First-principles data

LDA gives Ga2Al3P5 (space group C2) (on the lattice of Ga2Al3As5) a calculated energy band gap of 1.67 eV.
PBE0 gives HfSn3O8 (space group Pm) (+0.8% uniaxial deformation along [100]) a calculated energy band gap of 4.50 eV.
LDA gives In3GaTeSe3 (space group Cm) (+2% uniaxial strain along [001], other dimensions held) (remark: doubtful: the gap is so narrow that the bands may be crossed or inverted) a calculated energy band gap of 0.08 eV.
BLYP gives silver metaborate (space group P21/c) a calculated energy band gap of 1.24 eV.
HSE06@PBE gives Al2AsSb (space group R3m) a calculated energy band gap of 0.96 eV.
HSE06@PBE gives hafnium germanate (space group Pmmn) a calculated energy band gap of 3.16 eV.
PBE gives InGa2P3 (space group Imm2) (+1% biaxial strain in the (001) plane) a calculated energy band gap of 1.25 eV.
PBEsol gives Al3As2Sb (space group P3m1) (-1.5% uniaxial deformation along [0001]) a calculated energy band gap of 0.71 eV.
PBE gives Mo2ReS6 (space group Cm) (under biaxial strain of -4.5% in the (001) plane) a calculated energy band gap of 0.00 eV.
HSE06@PBE predicts that PbHgS2 (space group P3m1) has a calculated energy band gap of 1.40 eV.
PBE gives Pb3Cd3S2Se4 (space group P4mm) (under biaxial strain of -1.6% in the (110) plane) a calculated energy band gap of 0.00 eV.
PBEsol gives Hf4Sn2SiGeO16 (space group Pmmm) (+1% strain along the [010] axis, no transverse cell relaxation) a calculated energy band gap of 1.63 eV.
HSE06@PBE gives Cs2Hg2Sb2SeS5 (space group Cm) a calculated energy band gap of 1.84 eV.
HSE06 predicts that Li7Cu2N3 (space group R-3m) has a calculated energy band gap of 1.18 eV.
PBEsol gives Ba2AgO6I (space group Fm-3m) (at 12 GPa) a calculated energy band gap of 0.00 eV.
PBE0@PBE predicts that KNaLi2Se2 (space group P4mm) (under biaxial strain of +2% in the (001) plane) has a calculated energy band gap of 3.70 eV.